Calculated properties

Task: estimate the r²SCAN result for Mg3Pd2Au3 (space group Pmmm).
Answer: DOS at the Fermi level (SOC included) 0.33 per eV per atom

Q: What does r²SCAN give for TaFe4Al3 (space group P4/mmm)?
A: The DOS at the Fermi level (SOC included) is 0.25 per eV per atom and the cohesive energy with SOC is 4.78 eV atom⁻¹.

Q: What does r²SCAN give for LaAu5Ge2 (space group Immm)?
A: The DOS at the Fermi level (SOC included) is 0.34 per eV per atom.

Q: What does r²SCAN give for Ca4Pt2Au (space group R-3m)?
A: The DOS at the Fermi level (SOC included) is 0.42 per eV per atom.